{"compound": "C14H16N2O6", "space_group": "#2", "method": "DD-r2SCANH", "calculated direct gap Eg,dir [eV]": 3.450}
{"compound": "ZnPbS2O8", "space_group": "#147", "method": "DFT-PBEsol", "mean atomic volume [Å^3/atom]": 12.5}
{"compound": "Ni3Pt4", "space_group": "#146", "system": "alternating spin-up and spin-down (0001) planes", "method": "DFT-r2SCAN", "DOS near EF (about ±0.4 eV) [states/eV per atom]": 1.239, "maximum site-projected spin moment [μB]": 0.875, "ΔE relative to the ferromagnetic (FM) start [meV per Ni atom]": 88.28}
{"compound": "chalcopyrite-type CuPN2", "system": "-2.4% strain along [001], no Poisson relaxation", "method": "DFT-HSE06", "calculated energy gap [eV]": 3.30}
{"compound": "Sc2LiNaS4", "space_group": "#156", "system": "4 GPa", "method": "DFT-HSE06", "volumetric change [%]": -5.973}
{"compound": "α-quartz GeO2", "space_group": "#152", "system": "-2% [0001] uniaxial strain", "method": "DFT-HSE06", "calculated direct gap Eg,dir [eV]": 5.647, "experiment": "unstrained GeO2 (hexagonal, quartz type, P3121): band gap = 6.6 eV"}
{"compound": "CuZr2AsP", "space_group": "#156", "system": "2.5 GPa", "method": "DFT-HSE06", "remark": "doubtful: the run may have ended in a false, metastable or unconverged electronic or spin state", "mean atomic volume [Å^3/atom]": 16.8}
{"compound": "AlB2N2P", "space_group": "#156", "method": "PET-MAD-S 1.6 (machine-learned potential)", "lowest zone-centre optic mode frequency (negative when imaginary) [1/cm]": 219.2}
{"compound": "GaScSi2", "space_group": "#164", "method": "DFT-PBEsol", "lowest zone-centre optic mode frequency (negative when imaginary) [1/cm]": 84.34}
{"compound": "Ni2CoTa", "space_group": "#38", "method": "DFT-r2SCAN", "maximum distance from Ni to its first-shell neighbors [Å]": 2.724}
{"compound": "C13H11Br2N2Sb", "space_group": "#8", "method": "DSH", "calculated energy gap [eV]": 4.38}
{"compound": "CaLi2PH", "space_group": "#63", "method": "G0W0+BSE", "589 nm refractive index with excitonic contributions included": 2.776}
{"compound": "Mo3S4Se2", "space_group": "#8", "system": "6 GPa", "method": "HSE06+D3", "unit cell dimension a [Å]": 14.83, "b [Å]": 3.136, "unit-cell edge length c [Å]": 6.893, "density [g/cc]": 6.361, "mean nearest-neighbour (NN) spacing [Å]": 2.390, "minimum first-shell distance around Se [Å]": 2.480}
{"compound": "YCaPTe", "space_group": "#160", "system": "using the CaLaPTe cell parameters", "method": "SevenNet-0 (machine-learned potential)", "G_VRH [GPa]": 24.30, "Hill-averaged Young's modulus [GPa]": 61.40, "C11 [GPa]": 74.66, "C12 [GPa]": 26.40, "C13 [GPa]": 26.70, "C33 [GPa]": 79.93}
{"compound": "Mn4C", "space_group": "#221", "method": "DFT-r2SCAN", "remark": "doubtful", "G_VRH [GPa]": 44.82, "Hill-averaged Young's modulus [GPa]": 119.2, "C11 [GPa]": 145.6, "C12 [GPa]": 101.6, "Poisson's ratio (Hill)": 0.329, "longitudinal acoustic velocity (polycrystalline average) [km/s]": 5.283}
{"compound": "CaGa2S4", "space_group": "I4/m", "method": "r2SCANh", "calculated direct gap Eg,dir [eV]": 4.183, "experiment": "CaGa2S4 (orthorhombic, Fddd): band gap = 4.2 eV"}
{"compound": "AlMn3Ta2", "space_group": "#123", "method": "optB86b-vdW", "DOS near EF (about ±0.2 eV) [states/eV per atom]": 0.951, "spin polarization near the Fermi level [%]": -76.40, "maximum site-projected spin moment [μB]": 0.862}
{"compound": "RuWTi2N4", "space_group": "#187", "method": "SevenNet-l3i5 (machine-learned potential)", "formation energy from the elements [eV atom⁻¹]": -0.68}
{"compound": "Rh2CrSe4", "space_group": "#12", "system": "parallel magnetic moments", "method": "DFT (LDA)", "maximum site-projected spin moment [μB]": 2.174}
{"compound": "TiZr2S2Se4", "space_group": "#156", "system": "(0001) biaxial strain, ε = +1%", "method": "r2SCAN+D3(BJ)-ATM", "mean atomic volume [Å^3/atom]": 24.0}
{"compound": "Al3Cu6NbTi2", "space_group": "#123", "system": "(001) biaxial strain, ε = -1.5%", "method": "DFT-PBEsol", "DOS near EF (about ±0.4 eV) [states/eV per atom]": 0.626, "spin polarization near the Fermi level [%]": -0.20, "maximum site-projected spin moment [μB]": 0.370, "strain energy per atom [meV atom⁻¹]": 2.990, "average in-plane normal stress (+ tensile, − compressive) [GPa]": -2.328}
{"compound": "Mo2O2ICl7", "space_group": "#1", "system": "(100) biaxial strain, ε = +1.5%", "method": "rev-vdW-DF2", "calculated energy gap [eV]": 0.62}
{"compound": "SnO", "space_group": "#64", "system": "6 GPa", "method": "mBEEF", "electron effective mass [mₑ]": 0.24}
{"compound": "Ag2TlRbTe2", "space_group": "#164", "system": "P-3m1-ordered, unlike-pair fraction 62%", "method": "DFT-HSE06", "calculated energy gap [eV]": 1.29}
{"compound": "SnRh4Y2Mg2Si3", "space_group": "#1", "method": "HISS", "calculated energy gap [eV]": 0.00}
{"compound": "Ga2Al2ScN5", "space_group": "#44", "system": "Imm2-ordered, unlike-pair fraction 40%", "method": "DFT-PBEsol", "remark": "doubtful: it relaxed to a cell whose proportions differ from the given one's by over 8%", "mean atomic volume [Å^3/atom]": 11.5}
{"compound": "Co2Ce2SiGeH2", "space_group": "#99", "method": "SevenNet-l3i5 (machine-learned potential)", "formation energy from the elements [eV atom⁻¹]": -0.67}
{"compound": "BiIrZr6Sb", "space_group": "#189", "method": "PET-OMat-S (machine-learned potential)", "formation energy from the elements [eV atom⁻¹]": -0.57}
{"compound": "AlB2-type MgB2", "space_group": "P6/mmm", "method": "MGGAC", "reflectance (589 nm) [%]": 47.26, "optical constant k at λ = 589 nm": 1.857, "refractive index at 193 nm": 2.223, "optical constant k at λ = 193 nm": 1.464}
{"compound": "Nb5TiC3", "space_group": "#146", "method": "DFT-HSE06", "DOS near EF (about ±0.2 eV) [states/eV per atom]": 0.427}
{"compound": "In4NP2As", "space_group": "#6", "method": "GFN1-xTB (tight binding)", "Debye temperature (elastic) [K]": 231.1}
{"compound": "Be2F3I", "space_group": "Cm", "system": "+1% uniaxial strain along [010]", "method": "PET-OMAD-S+D3(BJ) (machine-learned potential)", "strain energy per atom [meV atom⁻¹]": 0.566, "uniaxial tensile stress (negative in compression) [GPa]": 1.003}